triclinic CuCo₂As₂O₈ in P1̄ was studied in hybrid DFT (HSE06), where its maximum spin magnetic moment on a single atom equals 2.678 Bohr magnetons.
Within hybrid DFT (HSE06), monoclinic Y₂PtSi in P2₁/m is found to have a DOS near E_F (about ±0.2 eV) of 0.199 states/eV per atom.
Within DFT (PBEsol), B substituting for C (site 2 of 2) in Hf4Ti2Al3C3 in C2/c (1 in 6) is found to have a DOS near E_F (about ±0.4 eV) of 0.431 states/eV per atom.
A nanosheet of monoclinic NbSe₂Br₂ in C2/m (1L nanosheet) was studied in PET-OMAD-S+D3(BJ) (machine-learned potential), where its cleavage energy E_cl equals 0.51 J m⁻².
A neutral native potassium interstitial (Kᵢ) in tetragonal Rb₂KTeH in P4/mmm (pure-element reservoirs, 40-atom supercell) was studied in DFT (PBEsol) (remark: doubtful), where its ΔE_f equals 2.38 eV.
rhombohedral Lu₂Te₃ (112̄0) in R3̄ (14.6 Å slab) was studied in hybrid DFT (HSE06), where its calculated energy band gap equals 1.80 eV.
Niobium at the indium position (Nb_{In}) (site 2 of 2) in monoclinic InVO₄ in C2/m (1/4 substitution) was studied in DFT (r2SCAN), where its substitutional energy equals -2.06 eV.
The neutral oxygen vacancy (VO) (site 1 of 2) in monoclinic Rb₂PdPtO₄ in Pm (32-atom supercell) was studied in DFT (r2SCAN), where its average outward movement of the atoms coordinating the defect site equals -0.075 Å and its largest displacement of a host atom equals 0.143 Å.
orthorhombic Li₂RuSnO₆ in Pnn2 was studied in MACE-MPA-0 (machine-learned potential) (remark: without LO-TO splitting), where its highest optical phonon frequency at Γ equals 639 cm^-1.
Within BEEF-vdW, monoclinic Tl₃SeF (010) in P2₁/m (4.2 Å slab) is found to have an E_vac − E_VBM of 4.35 eV.
tetragonal Ta₂NbGa₂ (100) in P4/mbm (3.4 Å slab) was studied in BEEF-vdW (remark: doubtful: it includes the strain energy of another functional's geometry), where its specific surface energy equals 2.49 J m⁻².
Within HSEsol, the (110) surface of Sc4AgZn in P4/mmm (6.9 Å film) is found to have a DOS near E_F (about ±0.2 eV) of 0.788 states/eV per atom.
tetragonal Ga₄SiGeTe₂ in I4̄ was studied in DFT-LDA, where its electron band mass equals 0.03 m_e.
Within hybrid DFT (HSE06), Sr5N2S2 in C2/m is found to have a calculated energy band gap of 1.70 eV.
monoclinic Ba₂CPNBr₂ in Cm was studied in DFT (r2SCAN), where its incompressibility equals 29 GPa.
monoclinic Fe₃Si₄ (010) in C2/m (7.2 Å slab) was studied in DFT (PBEsol), where its DOS near E_F (about ±0.2 eV) equals 0.869 states/eV per atom, its spin polarisation near the Fermi level equals -19.19 % and its maximum spin magnetic moment on a single atom equals 1.721 Bohr magnetons.